Computed values

crystal  space group  method  result
orthorhombic Y2PtSi  #38  DFT-r2SCAN  B0 98 GPa
orthorhombic ScTeBr  #59  r2SCAN+rVV10  minimum scandium–bromine bond distance d_min 2.67 Å; minimum scandium–tellurium bond distance d_min 2.91 Å
YAg2SbS4  P2/m  DFT-r2SCAN  electron effective mass me* along the b direction 0.17 m0; electron effective mass at 7° from the c axis 0.33 m0; effective electron mass at 7° to the a* axis 0.52 m0
rhombohedral Cs2Cu3ZrF12  #166  DFT-r2SCAN  in-plane (ab) electron effective mass 2.5 m0
CsMgMn2I8  R-3  r2SCAN+U+rVV10  Mn atomic magnetic moment μ(Mn) 4.44 μB
La2Ir3Sn5  Cmc21  DFT-r2SCAN  atomic volume 22.3 A^3/atom
orthorhombic LaCoAl4  #51  DFT-r2SCAN  elastic stiffness C11 162 GPa; elastic stiffness C12 62.5 GPa; elastic stiffness C13 42.9 GPa; elastic stiffness C22 191 GPa; elastic stiffness C23 54.6 GPa; elastic stiffness C33 145 GPa
YGa3  P63/mmc  DFT-r2SCAN  ωp 4.59 eV; root-mean-square Fermi velocity 7.93 ×10⁵ m/s; figure of merit ρ0λ 19.5 ×10⁻¹⁶ Ω m²; lowest Drude plasma frequency 3.54 eV; maximum plasma frequency 6.19 eV; ρ0λ along the best axis 11.1 ×10⁻¹⁶ Ω m²
triclinic KSbO(OH)4  #2  DFT-r2SCAN  minimum oxygen–hydrogen bond distance d_min 0.97 Å; minimum antimony–oxygen bond distance d_min 1.97 Å; minimum potassium–oxygen bond distance d_min 2.88 Å
La7RhBr12  R-3  r2SCAN+rVV10  atomic volume 34.5 A^3/atom
rhombohedral neodymium aluminate  -  DFT-r2SCAN  size of the O NMR quadrupolar coupling CQ 1.28 MHz; highest NQR transition frequency for O 0.366 MHz
Zr6Rh5Au  Immm  DFT-r2SCAN  ε2 at 3 eV excluding the intraband (Drude) term 11; ε2 at 5 eV excluding the intraband (Drude) term 11
Fe2Pt8Ga  C2/m  DFT-r2SCAN  iron electric field gradient (Vzz) -1.27 ×10²¹ V/m²; Fe-site field-gradient asymmetry parameter 0.21; gallium electric field gradient (Vzz) -4.33 ×10²¹ V/m²; Ga-site field-gradient asymmetry parameter 0.09; size of the Ga NMR quadrupolar coupling CQ 17.9 MHz; highest NQR transition frequency for Ga 8.96 MHz
orthorhombic Ti5Cu  #65  DFT-r2SCAN  shear elastic modulus 44.5 GPa; elastic modulus 118 GPa; Poisson's ratio (μ) 0.33; density 5.13 g/cm3; bulk modulus (K) 115 GPa; Ranganathan–Ostoja-Starzewski anisotropy index 1.4
Sc3Pd2Al  P4/mmm  DFT-r2SCAN  number of electrons in occupied 3d states per Sc atom 1.8; scandium 3d band centre (filled states only, Fermi level at zero) -2.20 eV; number of electrons in occupied 4d states per Pd atom 9.3; palladium 4d band centre (filled states only, Fermi level at zero) -3.70 eV; number of electrons in occupied 3p states per Al atom 2.5; aluminum 3p band centre (filled states only, Fermi level at zero) -2.48 eV
orthorhombic CePd3In2  #62  DFT-r2SCAN  reflectivity (450 nm) 48 %; reflectivity (550 nm) 47 %; reflectivity (633 nm) 52 %; reflectivity (650 nm) 53 %